First-principles data

Q: What does DFT (PBE) give for Sc6AlInN8 (Pm)?
A: The mean distance from In to its 6 nearest neighbours is 2.301 Å and the mean distance from Al to its 6 nearest neighbours is 2.180 Å.